{"compound": "cubic MgRuNiGa", "space_group": "F-43m", "system": "(110) surface, 10.5-Å-thick slab", "method": "optB86b-vdW", "work function [eV]": 4.47}
{"compound": "tetragonal Sc4TiIr5", "space_group": "P4/mmm", "system": "(110) surface, 4.4-Å-thick slab", "method": "PBEsol", "work function [eV]": 4.02}
{"compound": "Ba2SnBi2", "space_group": "Immm", "system": "(001) surface, 10.2 Å film", "method": "mBEEF", "work function [eV]": 1.69}
{"compound": "monoclinic TaPt2S2Se4", "space_group": "Cm", "system": "atomically thin sheet, 2-layer slab", "method": "v2-sregTM", "remark": "doubtful", "work function [eV]": 4.91}
{"compound": "tetragonal NbRhPtCu", "space_group": "I-4m2", "system": "(100) surface, 7.8-Å-thick slab", "method": "LDA", "work function [eV]": 4.99}
{"compound": "RhPtPd4", "system": "thin (001)-oriented layer, ~13 Å thick, indexed on the ordered crystal's axes, outermost Pd replaced by Ni", "method": "r2SCAN", "remark": "doubtful", "work function [eV]": 4.74}
{"compound": "tetragonal Sc5ZrIn4", "space_group": "P4/mmm", "system": "(101) surface, 9.7-Å-thick slab", "method": "HSE06", "work function [eV]": 3.50}
{"compound": "cubic VMo", "space_group": "Pm-3m", "system": "(110) surface, 8.6-Å-thick slab", "method": "r2SCAN+rVV10", "work function [eV]": 4.74}
{"compound": "tetragonal Co4Pt4Ni", "space_group": "I4/mmm", "system": "(100) surface, 7.9-Å-thick slab", "method": "HSE06", "work function [eV]": 4.49}
{"compound": "hexagonal VNiGa", "space_group": "P63/mmc", "system": "(11-20) surface, 6.2-Å-thick slab", "method": "PBEsol", "work function [eV]": 5.05}
{"compound": "MnPdNiGa", "space_group": "I-4m2", "system": "(100) surface, 7.6 Å film", "method": "HISS", "work function [eV]": 4.42}
{"compound": "tetragonal Y6In3O2", "space_group": "I4/mmm", "system": "(101) surface, 4.6-Å-thick slab", "method": "r2SCAN", "work function [eV]": 2.69}
{"compound": "orthorhombic MoRu6Al5", "space_group": "Immm", "system": "(001) surface, 6.3-Å-thick slab", "method": "HISS", "work function [eV]": 4.79}
{"compound": "tetragonal ScPd7Ga2", "space_group": "I4/mmm", "system": "(100) surface, 8.0-Å-thick slab", "method": "HSE06", "work function [eV]": 4.35}
{"compound": "HfVS2Se2", "system": "atomically thin sheet", "method": "LDA", "work function [eV]": 5.72}
{"compound": "tetragonal Sc2HfIn", "space_group": "P4/mmm", "system": "(110) surface, 6.9-Å-thick slab", "method": "LDA", "work function [eV]": 3.39}